AuMn (Pm-3m), neutral Au vacancy, 32-atom cell; r2SCAN; electronic DOS in a window of about ±0.4 eV centered on the Fermi energy 0.442 states/eV per atom; total magnetization of the cell 0.000 μB; maximum spin magnetic moment on a single atom 4.152 μB
orthorhombic NbWMo$_2$S$_8$ (Pmm2, No. 25); rev-vdW-DF2; E$_{mix}$ (ref. WMoS$_4$ and NbMoS$_4$, both Pmma) 2.831 meV per atom